Computed values

* AlN(0001) with 75% F coverage relative to the top-layer Al sites, surface Al atom (bonded to 3 N, and to Cl of the adsorbate; 1.7 Å below the adsorbate-free surface's top heavy atom; one of 2 alike) beside intact adsorbed TiCl4, coverage 1.00 × 10¹⁴ cm⁻²: r2SCAN ΔSCF on r2SCAN+rVV10 geometries (remark: its lab check passed, but had no case like this; the slab has an unscreened polarization field; the slab's own field lowers the top's lines by roughly 0.55 eV against the substrate's; its calibration, in a metal, may not carry over; a bond of the surface opens) Al 2p3/2 binding energy (referenced to the vacuum level of the adsorbate-free surface, calibrated to one measured line) 80.31 eV
* bare Al(111) slab, surface Al atom (bonded to 6 Al, and to F of the adsorbate; 0.3 Å above the adsorbate-free surface's top heavy atom) beside reacted SF6 (split into F3S (with no bond to the surface) and 3 × F (on Al)), coverage 0.91 × 10¹⁴ cm⁻²: RPBE ΔSCF on r2SCAN+rVV10 geometries (remark: its lab check passed, but had no case like this; other products may be lower) Al 2p3/2 binding energy (referenced to the Fermi level, calibrated to one measured line) 72.93 eV, Al 2p3/2 relative binding energy (substrate line set to zero) 0.28 eV